Computed values

α-Al2O3(1-102) covered by 4.1 terminal OH and 4.1 bridging OH groups per nm², etch step *Al + *OH + HF(g) → *Al-F + H2O(g) (HF turning OH into H2O), simulation cell of 1.22 nm²
functional: r²SCAN+rVV10
length of the new aluminum–fluorine bond in the reaction product: 1.71 Å